CaLa3Bi4 in Pm-3m, cubic by r2SCAN+rVV10 → enthalpy of formation -1.15 eV per atom
RbAu2F7 in C2/c, monoclinic by r²SCAN → enthalpy of formation -1.63 eV per atom
Nb3O8 in Pmma, orthorhombic by r²SCAN → enthalpy of formation -2.65 eV per atom
SrCaNiWO6 in Pc, monoclinic by r2SCAN+U → enthalpy of formation -2.61 eV per atom
YbCmSe3 in Cmcm, orthorhombic by r2SCAN+rVV10 → enthalpy of formation -1.98 eV per atom
TlGeRuO6 in P312, trigonal by r²SCAN → enthalpy of formation -1.24 eV per atom
NiAuZn in Cm, monoclinic by r²SCAN → enthalpy of formation -0.13 eV per atom
Sc3HfGeSi7 in Pmm2, orthorhombic by r²SCAN → enthalpy of formation -0.53 eV per atom
NaAgZnF4 in Imma, orthorhombic by r²SCAN → enthalpy of formation -2.26 eV per atom
Ni7InAs2 in I4/mmm, tetragonal by r²SCAN → enthalpy of formation -0.17 eV per atom
SrSbS2I in P21/m by r2SCAN+rVV10 → enthalpy of formation -1.23 eV per atom
ZnRu(NH3)4(NO)(OH)Cl4 in Cmc2_1, orthorhombic by r2SCAN+rVV10 → enthalpy of formation -0.73 eV per atom
PbCo2(HPO4)(PO4)(OH)·H2O in P21/m by r2SCAN+U → enthalpy of formation -1.78 eV per atom
Nb2Ni3Se8 in Pbam, orthorhombic by r²SCAN → enthalpy of formation -0.70 eV per atom
K4VBr6 in R-3c by r2SCAN+U+rVV10 → enthalpy of formation -1.77 eV per atom
Mg2CoAuN in P4/mmm, tetragonal by r²SCAN → enthalpy of formation -0.46 eV per atom